[r2SCAN] RhSi deposited on Si (110), with Te segregation: interface energy E_int = 1.25 J/m²
[r2SCAN+rVV10] NbSi2 (0001)–Bi (0001) interface: work of separation = 1.20 J/m², W_ad (capped at 2γ_metal) = 0.62 J/m², θ_c = 0 °, vertical distance across the interface = 2.69 Å
[a dielectric-dependent hybrid + SOC] PbGeO3–CaGeO3 heterointerface, strained to CaGeO3 (001) (remark: this method failed a lab check: barrier for electrons): conduction band offset of the second layer with respect to the first layer = 1.935 eV
[HSE06] I-42d ZnSnP2(100) on P-4m2 Si3Ge(110) [diamond structure (100)], fit 2 (remark: not checked against measurements): valence band offset of the film with respect to the substrate = -0.78 eV, conduction band offset of the film with respect to the substrate = 0.10 eV